| formula | space group | system | functional | result |
|---|---|---|---|---|
| InSeBr | P3m1 | - | rev-vdW-DF2 | CBM effective mass 0.18 m0 |
| Co3Cu | Pmmn | - | PBEsol | magnetization M 1.23 μB/atom |
| Sc<sub>2</sub>AgLi | Cmcm | - | OFR2 | computed VBM–CBM gap 0.00 eV |
| C6H6O4 | P21 | at 2 GPa | HSE06+D3 | computed VBM–CBM gap 4.60 eV |